Simulation summary

crystal & symmetry & functional & result \\
\hline
Ta$_{4}$HgTe$_{2}$ & I4/mmm, no. 139 & r2SCAN & bulk modulus 51 GPa \\
Cs$_{2}$PtTe$_{2}$S & C2/m, no. 12 & r²SCAN+rVV10 & shear modulus 6 GPa; Young's modulus 17 GPa \\